Simulation summary

[DFT (PBEsol)] NiAl in Pm3̄m, randomly distributed substitutional P on Al sites, c = 11.8/100 per lattice site, or 24% relative to Al sites only (remark: many defects may have changed form on relaxing; not fully relaxed): shortest distance from P to the nearest P = 2.88 Å, shortest distance from P to the nearest Al = 2.43 Å, shortest distance from P to the nearest Ni = 2.14 Å, shortest distance from Al to the nearest Al = 2.65 Å, shortest distance from Al to the nearest Ni = 2.35 Å, shortest distance from Ni to the nearest Ni = 2.47 Å